hexagonal Al$_{4}$MgSr (10$\bar{1}$0) surface in P6/mmm, 16.1 Å film | r²SCAN | mean distance to the closest neighbouring atom 2.816 Å | film thickness measured between the outermost atomic centers 14.42 Å | shortest interatomic contact 2.608 Å